Simulation summary

[HSE] Pb4MgSSe4 (space group I4/m): volume = 27.2 Å³ per atom
[BEEF-vdW] GaInAu2Pt4 (space group P4/mmm): formation energy = -0.28 eV per atom
[optB86b-vdW+SOC] CuNi2In (space group I-4m2), on the lattice of PtNi2In: calculated band gap = 0.00 eV
[r²SCAN] PbLu3C (space group Pm-3m): volume = 21.6 Å³ per atom